formula & space group & experiment & method & remark & result \\
\hline
In$_{2}$AlP$_{3}$ & I-4m2, #119 & - & an estimate of the branch point (r2SCAN+rVV10) & - & height of the branch point above the valence-band top 0.58 eV \\
P63mc InN(10-10) on P63mc AlN(10-10) & - & the interface of AlN with InN: conduction band offset 4 eV (AlN's edge is the higher, derived from XPS valence band offset, type-I); the interface of AlN with InN (wurtzite): valence band offset 1.81 eV (InN's edge is the higher, film, after rough correction for strain-induced piezoelectric fields, XPS) & r2SCAN+rVV10 with HSE06 band edges & - & valence offset (film less substrate) 1.24 eV; conduction offset (film less substrate) -3.72 eV \\
Fm-3m Ag(111)/Fd-3m Mg$_{2}$GeO$_{4}$(111) interface & - & - & r2SCAN+rVV10 & this method failed a lab check: work of separation & work of separation 1.47 J/m² \\
Si$_{0.6875}$Ge$_{0.1875}$Sn$_{0.125}$/SiGe (81.25% Ge), pseudomorphic on Ge(110) & - & - & HSE06 + SOC & - & electron barrier from the first layer into the second 0.185 eV; hole barrier from the first layer into the second -0.208 eV; calculated first layer's gap 0.827 eV; calculated second layer's gap 0.804 eV \\
InGaP (75% In)/In$_{0.875}$Al$_{0.125}$As$_{0.125}$P$_{0.875}$, pseudomorphic on GaAs(001) & - & - & HSE06 + SOC & - & electron barrier from the first layer into the second 0.0154 eV; hole barrier from the first layer into the second -0.0761 eV; calculated first layer's gap 1.61 eV; calculated second layer's gap 1.55 eV \\
P2/c YTaO$_{4}$(010) covered by Fm-3m Ag(111) & - & - & r2SCAN+rVV10 with HSE06 band edges & this method failed a lab check: a barrier's change between two metals on one substrate & electron barrier 0.981 eV; hole barrier 4.65 eV \\
Pm-3m BaZrO$_{3}$(110) covered by Pnma LaInO$_{3}$(001) & - & - & r2SCAN+rVV10 with HSE06 band edges & - & valence offset (film less substrate) 0.476 eV; conduction offset (film less substrate) 0.146 eV \\
Fm-3m Fe3Si(111) on P63mc CdS(10-10) & - & - & r2SCAN+rVV10 & this method failed a lab check: work of separation & work of separation 1.94 J/m² \\
R-3m Y$_{2}$C(0001)/P6$_{3}$/mmc BaAgSb(10-10) interface, fit 2 & - & - & r2SCAN+rVV10 & this method failed a lab check: work of separation & work of separation 1.27 J/m² \\
ZnS(001) covered by W & - & - & DFT (r2SCAN) & - & interface energy 2.02 J/m² \\
Nb$_{2}$Ni$_{2}$Si$_{3}$ & Cmcm, #63 & - & DFT (r2SCAN) & - & bulk modulus 199 GPa \\
Pm-3m SrHg(110) on P63/mmc RhTe(10-10) & - & - & r2SCAN+rVV10 & - & work of separation 1.75 J/m²; shortest distance across 3.16 Å; contact potential -2.01 eV \\